First-principles data

At the r2SCAN + SOC level, n-type carriers in F1 Lu1 O3 Se1 in P2₁/m shows a S at carrier concentration 1e+18 cm⁻³ and T = 300 K of -572 uV/K, a S at carrier concentration 1e+19 cm⁻³ and T = 300 K of -375 uV/K, a S at carrier concentration 1e+20 cm⁻³ and T = 300 K of -187 uV/K and a S at carrier concentration 1e+21 cm⁻³ and T = 300 K of -55 uV/K. At the r2SCAN + SOC level, holes in the valence band of Al1 Pt2 Sb1 Zr2 in I4̄2d (remark: The undoped crystal's own electrons and holes change the coefficient by 10 μV/K or more up to 10¹⁸ per cm³ at 900 K, and the second set's often at heavier doping and lower temperature too. Those values hang on the gap, and on giving electrons and holes the same relaxation time. HSE06 gives these bands a gap of 1.33 eV) shows a S at carrier concentration 1e+18 cm⁻³ and T = 300 K of 623 uV/K, a S at carrier concentration 1e+19 cm⁻³ and T = 300 K of 425 uV/K, a S at carrier concentration 1e+20 cm⁻³ and T = 300 K of 230 uV/K and a S at carrier concentration 1e+21 cm⁻³ and T = 300 K of 72 uV/K. At the HSE06 + SOC level, n-type carriers in CuAu-ordered copper aluminium diselenide shows a S at carrier concentration 1e+18 cm⁻³ and T = 300 K of -302 uV/K, a S at carrier concentration 1e+19 cm⁻³ and T = 300 K of -128 uV/K and a S at carrier concentration 1e+20 cm⁻³ and T = 300 K of -35 uV/K. At the r2SCAN + SOC level, n-type carriers in Al3 Ca3 O14 Sb1 Si2 in P321 shows a S at carrier concentration 1e+18 cm⁻³ and T = 300 K of -409 uV/K, a S at carrier concentration 1e+19 cm⁻³ and T = 300 K of -218 uV/K and a S at carrier concentration 1e+20 cm⁻³ and T = 300 K of -72 uV/K.